At the vdW-DF2 level, the monoclinic Hg<sub>3</sub>S<sub>2</sub>Se (010) surface (space group Cc, monoclinic) (19.0 Å film) shows a calculated energy band gap of 0.23 eV. According to DFT-r2SCAN, Ti substituting for Nb (site 1 of 4) in Nb2W2CN3 (space group P3m1) (25% Ti) has an average DOS within approximately ±0.4 eV of the Fermi level of 0.220 states/eV per atom. At the HSE03 level, a sheet of BiSbTe3 (space group R3m) (3 layers) shows a calculated energy band gap of 0.63 eV. According to HISS+SOC, LiBaGaP2 (space group C2/m) has a calculated energy band gap of 1.40 eV. At the r²SCAN+D3(BJ) level, orthorhombic RuAgAuO<sub>5</sub> (space group Imm2, orthorhombic) shows an energy relative to the composition-weighted average of RuAg<sub>2</sub>O<sub>5</sub> and RuAu<sub>2</sub>O<sub>5</sub> in their I4mm forms of -71.50 meV per atom. According to HISS, a (100) slab of CsCdAs (about 9 Å thick (on the ordered crystal's own axes)) has an ionization energy of 3.26 eV. At the DFT-r2SCAN level, the hexagonal Ir<sub>2</sub>B<sub>3</sub> (10-10) surface (space group P6<sub>3</sub>/mmc, hexagonal) (8.0 Å film) shows an average DOS within approximately ±0.2 eV of the Fermi level of 0.217 states/eV per atom. According to DFT-HSE06, a neutral vacancy on the La sublattice in hexagonal Ca<sub>2</sub>La<sub>3</sub>Sn<sub>3</sub> (space group P6<sub>3</sub>/mcm, hexagonal) (32-atom cell) has an average DOS within approximately ±0.4 eV of the Fermi level of 0.294 states/eV per atom. At the PET-OMat-S (machine-learned potential) level, a Ni-on-Cu substitution in orthorhombic Hf<sub>4</sub>Ir<sub>3</sub>Cu (space group Pmm2, orthorhombic) (1 in 4) shows a substitutional energy of -0.56 eV. According to DFT-r2SCAN, monoclinic ordered Sn<sub>0.5</sub>Ge<sub>0.5</sub>S<sub>1.5</sub>Se<sub>0.25</sub>Te<sub>0.25</sub> (space group Cm, monoclinic) has an atomic volume of 23.3 Å³/atom. According to MACE-MPA-0 (machine-learned potential), tetragonal NbNi (space group P4/nmm, tetragonal) has an atomic volume of 14.5 Å³/atom. At the DFT (LDA) level, monoclinic ordered Sn<sub>2</sub>HgSeS<sub>0.5</sub>Te<sub>1.5</sub> (space group Pm, monoclinic) shows a calculated energy band gap of 0.43 eV. At the DFT-HSE06 level, a neutral vacancy on the Te sublattice (site 6 of 7) in rhombohedral MgCd<sub>5</sub>ZnTe<sub>7</sub> (space group R3m, rhombohedral) (42-atom cell, from the pure elements) shows an E<sub>form</sub> of 2.95 eV. At the DFT-r2SCAN level, the monoclinic In<sub>3</sub>Ga<sub>2</sub>Sn<sub>2</sub> (100) surface (space group C2/m, monoclinic) (5.1 Å film) shows a calculated energy band gap of 0.00 eV. According to PBEsol+D3, an atomically thin sheet of rhombohedral CaMgSbI (space group R-3m, rhombohedral) (1 layer) has an ionization energy of 5.12 eV. At the DFT-r2SCAN level, the tetragonal Al<sub>2</sub>SiS (110) surface (space group I-42d, tetragonal) (11.7 Å film) shows a γ<sub>surf</sub> of 0.83 J m-2. At the mBEEF level, the cubic MgNi<sub>2</sub>Al (110) surface (space group Fm-3m, cubic) (8.3 Å film) shows a calculated energy band gap of 0.00 eV. According to DFT-PBEsol, orthorhombic Rb<sub>2</sub>NaAs (space group Cmcm, orthorhombic) has a lattice parameter along the a axis of 5.396 Å, a unit-cell parameter b of 9.330 Å, a lattice constant c of 11.15 Å, a calculated density of 3.182 g/cm3, a mean NN distance of 3.354 Å and a mean As–neighbor distance (3 nearest neighbors) of 3.113 Å. According to DFT-r2SCAN, orthorhombic Pu<sub>2</sub>RuOsB<sub>8</sub> (space group Amm2, orthorhombic) (remark: not the ground state) has a magnetic moment per atom of 0.79 μB/atom. At the PBEsol+DMFT level, Nb8FeS9 (space group R3m) (close pair) shows a maximum PM-phase persistent d-shell moment of 2.548 Bohr magnetons and a largest instantaneous d-electron local moment of 2.736 Bohr magnetons. At the DFT-r2SCAN level, the (110) surface of PtSbSe (space group Pmn21) (9.6 Å film) shows a mean NN distance of 2.582 Å, a film thickness measured between the outermost atomic centers of 7.928 Å and a shortest interatomic distance d<sub>min</sub> of 2.546 Å. At the HSE06+D3(BJ) level, a neutral F vacancy (site 5 of 6) in BaBi2F12 (space group P-1) (30-atom cell) (remark: doubtful: a label or description may not fit the structure that was computed) shows a calculated largest spacing between adjacent energy levels near the Fermi level of 3.524 eV and a calculated HOMO-LUMO energy gap ΔE<sub>HL</sub> of 1.743 eV. According to DFT-PBEsol, Mn substituting for Co in Sr2CoTeO6 (space group P21/c) (1 in 4) has a substitutional energy of -1.72 eV. According to DFT-PBEsol, the hexagonal ordered LaAs<sub>0.5</sub>Sb<sub>0.5</sub> (11-20) surface (space group P6<sub>3</sub>/mmc, hexagonal) (8.8 Å film) has an electron affinity (EA) of 3.14 eV. According to HISS, the rhombohedral Zr<sub>2</sub>GaC (11-20) surface (space group R3m, rhombohedral) (8.2 Å film) has a calculated energy band gap of 0.00 eV. According to DFT-r2SCAN, an As-on-Se substitution (site 3 of 3) in monoclinic ordered CdSe<sub>0.75</sub>Te<sub>0.25</sub> (space group Pm, monoclinic) (1 in 12) has a calculated largest spacing between adjacent energy levels near the Fermi level of 0.795 eV and a calculated HOMO-LUMO energy gap ΔE<sub>HL</sub> of 0.000 eV. According to DFT-HSE06, triclinic ordered Sn<sub>0.4375</sub>Si<sub>0.0625</sub>Ge<sub>0.5</sub> (space group P1, triclinic) has a calculated HOMO-LUMO energy gap ΔE<sub>HL</sub> of 0.033 eV. According to DFT (LDA), a Ba-on-Ca substitution in tetragonal CaNbRh (space group P4/nmm, tetragonal) (1 in 8) has an average DOS within approximately ±0.4 eV of the Fermi level of 0.774 states/eV per atom. According to DFT-r2SCAN, a neutral vacancy on the Al sublattice in trigonal ordered In<sub>0.25</sub>Ga<sub>0.5</sub>Al<sub>0.25</sub>P (space group P3m1, trigonal) (32-atom cell) (remark: doubtful: the moment doesn't fit the electron count, so bands are partly filled on this k-mesh) has a M<sub>tot</sub> per cell of 1.449 Bohr magnetons and a largest on-site spin moment of 0.289 Bohr magnetons. At the HLE17 level, HfSnS4 (space group C2/c) shows a harmonic mean of the directional hole effective masses of 1.248 m0. According to DFT-r2SCAN, cubic YCu<sub>6</sub>O<sub>8</sub>Cl (space group Fm-3m, cubic) has an average DOS within approximately ±0.4 eV of the Fermi level of 0.455 states/eV per atom. According to r²SCAN+D3(BJ)-ATM+SOC, cubic Ba<sub>2</sub>AuP (space group Fm-3m, cubic) has a harmonic mean of the directional hole effective masses of 0.248 m0.